Computed values

Compound  Case  Functional  Remark  Initial-state In 1s binding-energy shift (relative to its element's mean in the defect-free film) [eV]  Initial-state In 1s binding-energy shift (relative to the same atom without the defect) [eV]
melt-quenched amorphous InGaZnO4 (quench rate 270 K/ps)  In atom (bonded to 6 O; 3.07 Å from the defect) at an O vacancy holding two H (charge +2; as one H on metal and a hydroxyl; the missing O was bonded to 2 In and 2 Ga; nearest metals Ga at 1.8 Å, In at 2.0 Å, Ga at 2.4 Å, In at 2.6 Å and In at 3.7 Å)  r2SCAN meta-GGA  not checked against measurements; a learned potential made the glass; without the cell's charged background, about 0.2 eV higher per unit of positive charge; with the core hole its sign may differ  -0.03  0.16